Simulation summary

C$_{14}$H$_{6}$CrO$_{6}$S (space group P$\bar{1}$, #2) by r2SCAN+rVV10 shifted to the HSE06 gap => computed E$_{onset}$ − E$_{g}$ 0.01 eV, direct optical absorption onset E$_{onset}$ at 10 μm⁻¹ 2.28 eV, direct absorption coefficient at 589 nm 0.00 per μm, theoretical maximum power conversion efficiency of a 0.5 μm thick solar cell from direct absorption 13.6 %